DFT results

| formula | symmetry | case | method | remark | calculated band gap [eV] | experimental value |
|---|---|---|---|---|---|---|
| RbTlI2(10-10) surface | #166 | 8.7 Å slab | N12-SX | - | 3.17 | - |
| Zr4TiIn3 | I4/mmm | (100) surface, 6.5 Å film | HSE06 | - | 0.00 | - |
| Ni2Zr3Ge4(010) surface | #12 | 8.0 Å slab | HSE06 | - | 0.00 | - |
| Ti2Ni3 | C2/m | - | TM | - | 0.00 | - |
| Ta5W | #65 | - | HISS | - | 0.00 | - |
| cherepanovite (RhAs) | - | (100) slab, 14.1 Å slab | WC | - | 0.00 | bulk RhAs (B31, Pnma): band gap = 0 eV (a metal, no gap) |
| Ta3Cd2 | #139 | - | r²SCAN | - | 0.00 | - |
| BaSrPtSi | #160 | - | HSE06 | - | 0.00 | - |
| Ni2AgIn2(11-20) surface | #164 | 8.6 Å slab | HSE06 | - | 0.00 | - |
| CoS2Cl2(001) surface | #12 | 13.9 Å slab | TM | doubtful: a missing or small moment may come from starting with too little spin, or none | 0.00 | - |
| W4S6TeSe | Pm | - | HSE06+D3(BJ) | - | 1.10 | - |
| Ba2Ca3Ag2(110) surface | #12 | 12.6 Å slab | MS0 | - | 0.00 | - |
| TiVO4 | #109 | - | GAM | - | 0.00 | - |
| Hf2N | Pnnm | (001) surface, 9.6 Å film | HISS+SOC | - | 0.00 | - |
| NaLaSn2O6 | #123 | - | HSE06@PBE | - | 3.34 | - |
| Fe3SnGe | R-3m | (10-11) surface, 4.2 Å film | PBEsol | - | 0.00 | - |